First-principles data

PtSi3P2 (P1) by evGW0 → theoretical Eg 1.13 eV
tetragonal zircon VBiO₄ (I4₁/amd) by HSE06 with spin-orbit coupling → theoretical Eg 3.47 eV
defect chalcopyrite CdIn2Te4 (I-4) by DD-RSH-CAM with spin-orbit coupling → theoretical Eg 1.61 eV [measured: band gap = 1.15 eV (indirect)]
orthorhombic In₄IrLa (Pmma) by r2SCAN → theoretical Eg 0.00 eV